Calculated properties

a free-standing Hf0.5Zr0.5O2 slab (parent phase: polar orthorhombic Pca21, orientation: (101), cation layers: 6) (polar c axis, layer-by-layer Hf/Zr ordering, no adsorbates) was studied in r2SCAN+rVV10 (remark: not checked against measurements), where its avg. bond length (cation layer no. 1 from the +P surface) equals 2.041 angstrom, its avg. bond length (cation layer no. 2 from the +P surface) equals 2.089 angstrom, its avg. bond length (cation layer no. 3 from the +P surface) equals 2.118 angstrom, its avg. bond length (cation layer no. 4 from the +P surface) equals 2.110 angstrom, its avg. bond length (cation layer no. 5 from the +P surface) equals 2.108 angstrom and its avg. bond length (cation layer no. 6 from the +P surface) equals 2.058 angstrom. Within r2SCAN+rVV10, a free-standing (011) film of 8 cation layers cut from polar orthorhombic (Pca21) HfO2 (polar axis c, at +1.5% biaxial strain, bare) (remark: not checked against measurements; it may have no barrier to the lower form; only metastable) is found to have an avg. bond length (cation layer no. 1 from the +P surface) of 2.073 angstrom, an avg. bond length (cation layer no. 2 from the +P surface) of 2.143 angstrom, an avg. bond length (cation layer no. 3 from the +P surface) of 2.106 angstrom, an avg. bond length (cation layer no. 4 from the +P surface) of 2.106 angstrom, an avg. bond length (cation layer no. 5 from the +P surface) of 2.119 angstrom and an avg. bond length (cation layer no. 6 from the +P surface) of 2.129 angstrom. a free-standing (011) film of 8 cation layers cut from polar orthorhombic (Pca21) ZrO2 (polar axis c, bare, faces named by its polarization as cut) was studied in r2SCAN+rVV10 (remark: not checked against measurements; the film left that phase as it relaxed, and what it became depends on the search), where its avg. bond length (cation layer no. 1 from the +P surface) equals 2.117 angstrom, its avg. bond length (cation layer no. 2 from the +P surface) equals 2.144 angstrom, its avg. bond length (cation layer no. 3 from the +P surface) equals 2.125 angstrom, its avg. bond length (cation layer no. 4 from the +P surface) equals 2.132 angstrom, its avg. bond length (cation layer no. 5 from the +P surface) equals 2.132 angstrom and its avg. bond length (cation layer no. 6 from the +P surface) equals 2.125 angstrom.